According to r2SCAN meta-GGA, V$_{Mo}$-V$_{Mo}$ in molybdenite (molybdenum disulfide) [P6$_3$/mmc] (remark: v_Mo–v_Mo can rearrange into a lower defect) has an E$_{bind}$ for (V$_{Mo}$–V$_{Mo}$) (q = 0) formed from V$_{Mo}$ (q = 0) + V$_{Mo}$ (q = 0) (positive means attraction) of 2.56 eV and an E$_{bind}$ for (V$_{Mo}$–V$_{Mo}$) (q = -2) formed from V$_{Mo}$ (q = -1) + V$_{Mo}$ (q = -1) (positive means attraction) of 2.22 eV.
At the r2SCAN meta-GGA level, V$_{Ge}$-V$_{Si}$ in zinc-blende Si$_{0.5}$Ge$_{0.5}$ (an ordered alloy) (remark: v_Ge–v_Si(0) can rearrange into a lower defect; v_Ge–v_Si can rearrange into a lower defect; v_Ge(0) can rearrange into a lower defect) shows an E$_{bind}$ for (V$_{Ge}$–V$_{Si}$) (q = 0) formed from V$_{Ge}$ (q = 0) + V$_{Si}$ (q = 0) (positive means attraction) of 1.84 eV.
According to r2SCAN meta-GGA, Ba$_{Hf}$-Sn$_{Hf}$ in m-hafnium oxide (remark: some electrons of Ba_Hf–Sn_Hf(-4) may be the host's own; the host may rearrange around Ba_Hf–Sn_Hf(-4)) has an E$_{bind}$ for (Ba$_{Hf}$–Sn$_{Hf}$) (q = -4) formed from Ba$_{Hf}$ (q = -2) + Sn$_{Hf}$ (q = -2) (positive means attraction) of -0.44 eV.
At the r2SCAN meta-GGA level, V$_{Hf}$-H$_{i}$ in hafnon (hafnium silicate) (remark: v_Hf–H_i(-5) may not be converged; v_Hf(-4) may not be converged) shows an E$_{bind}$ for (V$_{Hf}$–H$_{i}$) (q = -5) formed from V$_{Hf}$ (q = -4) + H$_{i}$ (q = -1) (positive means attraction) of -0.87 eV.
According to PBE0, Sc on Al's site next to Y on Al's site in wurtzite AlN [P63mc] has an E$_{bind}$ for (Sc$_{Al}$–Y$_{Al}$) (q = +1) formed from Sc$_{Al}$ (q = 0) + Y$_{Al}$ (q = +1) (positive means attraction) of -0.03 eV and an E$_{bind}$ for (Sc$_{Al}$–Y$_{Al}$) (q = 0) formed from Sc$_{Al}$ (q = 0) + Y$_{Al}$ (q = 0) (positive means attraction) of -0.02 eV.
At the HSE06 hybrid DFT level, Hf$_{In}$-W$_{In}$ in IGZO [P2/m] (an ordered alloy) shows an E$_{bind}$ for (Hf$_{In}$–W$_{In}$) (q = +3) formed from Hf$_{In}$ (q = +1) + W$_{In}$ (q = +2) (positive means attraction) of -0.37 eV and an E$_{bind}$ for (Hf$_{In}$–W$_{In}$) (q = +2) formed from Hf$_{In}$ (q = +1) + W$_{In}$ (q = +1) (positive means attraction) of -0.15 eV.
According to HSE06 hybrid DFT, S on Ge's site next to a vacancy of Ge in diamond-cubic Ge [Fd-3m] has an E$_{bind}$ for Fermi energy at the valence band edge (positive means attraction) of 1.80 eV, an E$_{bind}$ for Fermi energy at mid-gap (positive means attraction) of 2.31 eV, an E$_{bind}$ for Fermi energy at the conduction band edge (positive means attraction) of 2.09 eV and an E$_{bind}$ for neutral pair from neutral constituents (positive means attraction) of 2.53 eV.
According to r2SCAN meta-GGA, V$_{As}$-V$_{B}$ in zinc-blende boron arsenide (remark: v_As–v_B can rearrange into a lower defect; v_As(-1) can rearrange into a lower defect) has an E$_{bind}$ for (V$_{As}$–V$_{B}$) (q = -3) formed from V$_{As}$ (q = -1) + V$_{B}$ (q = -2) (positive means attraction) of 1.65 eV.